Q: What does rev-vdW-DF2 give for atomic I on I-precovered Rh(111) (5.0 I/nm²) (slab area 1.01 × 10⁻¹⁴ cm² per cell)?
A: The minimum bond length from adsorbed-species iodine to surface rhodium is 2.66 Å.